First-principles data

We ran HSE06 on Ga2Mn2Ge in P-3m1, no. 164 (remark: doubtful) and found that its volume is 17.9 Å³/atom. We ran r²SCAN on NiCu2Sn4 in C2/m (+2% uniaxial strain along [001]) and found that its volume is 19.1 Å³/atom.